{"formula": "BaSiO3", "sg": "#166", "case": "nickel-for-silicon substitution", "xc": "r2SCAN, against HSE06's band edges", "defect acceptor level above the valence band edge [eV]": 1.19, "distance of the deepest charge transition level from the closer band edge [eV]": 1.62}
{"formula": "diamond cubic Si", "sg": "Fd-3m", "case": "Cr on Si's site", "xc": "r2SCAN, against HSE06's band edges", "defect acceptor level above the valence band edge [eV]": 1.00, "distance of the deepest charge transition level from the closer band edge [eV]": 0.15}